Computed values

NaBiTe2 (R-3m), (11-20) surface, 6.8 Å film by AM05 -> electron affinity 4.00 eV
antimony telluride, 2D sheet, under -0.5% of biaxial strain in its plane by r2SCAN -> electron affinity 3.93 eV
In2CuAgS4 (I-4), (1 0 0) face, 11.2 Å film by r2SCAN -> electron affinity 4.02 eV
In2PBr (Pmn21), sheet, 2 layers by LDA -> electron affinity 5.57 eV
rhombohedral tungsten disulfide, 2D sheet, 5 layers by vdW-DF-cx (remark: doubtful) -> electron affinity 4.25 eV
lutetium fluoride (P-3m1), (11-20) face, 7.7 Å film by HSE06@PBE -> electron affinity 1.59 eV
AlZnScO4 (R3m), (11-20) face, 6.5 Å film by PBEsol -> electron affinity 2.80 eV
moganite (silica) (C2/c), (0 0 1) face, 13.7 Å film by TPSS -> electron affinity 4.47 eV [observed: SiO2 (amorphous): electron affinity = 0.9 eV (300 K, approximate)]
In2CS (R3m), (11-20) face, 7.7 Å film by PBEsol -> electron affinity 4.44 eV
ordered CdSe0.5S0.5 (Pmn2_1), (1 0 0) face, 8.6 Å film by RPBE -> electron affinity 4.14 eV
zinc silicon nitride (P3m1), (11-20) face, 9.2 Å film by PBE -> electron affinity 4.12 eV
Sc2InN3 (P-3m1), (10-10) surface, 5.6 Å film by PBEsol -> electron affinity 3.47 eV
arsenic triselenide (R-3m), 2D sheet, 3 layers by r²SCAN+rVV10 -> electron affinity 4.66 eV
indium monosulfide (P6_3/mmc), 2D sheet, 1 layer by PBEsol -> electron affinity 4.55 eV
ordered Cd0.5Zn0.5S (P3m1), (11-20) face, 7.9 Å film by PBEsol -> electron affinity 4.05 eV
rutile hafnium oxide, (1 0 0) face, 12.0 Å film by PBE -> electron affinity 3.54 eV [observed: HfO2 (phase not stated): electron affinity = 2.5 eV]
ordered Sc0.5Al0.5N (Pna2_1), (0 1 0) face, 3.4 Å film by r²SCAN+rVV10 -> electron affinity 2.06 eV
Pb3S2Se (P-3m1), (11-20) face, 8.4 Å film by PBEsol -> electron affinity 3.46 eV
thallium fluoride-II, 2D sheet, 3 layers by LDA -> electron affinity 2.97 eV
potassium triselenide (Cmc2_1), (1 1 0) face, 6.0 Å film by LDA -> electron affinity 3.08 eV
InYAl2N4 (P3m1), (11-20) surface, 6.8 Å film by PBE -> electron affinity 3.04 eV
w-boron nitride, (11-20) face, 6.4 Å film by PBE -> electron affinity 2.87 eV [observed: BN (cubic, F-43m): electron affinity = -0.3 eV]
alpha-zirconium nitride iodide (Pmmn), 2D sheet, 2 layers by PBE+D3(BJ) -> electron affinity 4.50 eV
HfGeO4 (I41/a), (101) surface, 8.8 Å film by PBE -> electron affinity 2.86 eV